DFT results

GaAlSbAs [#6]; PBE+D3(BJ); bulk modulus K: 60 GPa
ordered Sn0.5Ge0.5O2 [#14], (001)-oriented surface, 7.6 Å film; LDA; valence band maximum below the vacuum level: 7.40 eV
sodium orthoantimonate [#13]; PBE; average high-frequency dielectric constant: 3.262; direction-averaged n(0): 1.806
Pt2InAs [#31], (100)-oriented surface, 7.4 Å film; PBE; work function φ: 4.59 eV
Nb3WC4 [#221], neutral V_C (next to 6 Nb), 32-atom cell, from the pure elements; PBEsol; formation energy: 0.51 eV
AlBN2 [#26], (010)-oriented surface, 15.0 Å film; HSE06; calculated direct band gap: 3.189 eV
V2RuFe [P4/mmm], (110) surface, 6.2 Å film; PBEsol (remark: doubtful); maximum atom-resolved spin moment: 0.899 μ_B
titanium orthosilicate [#109]; PBEsol; CBM effective mass: 1.87 m0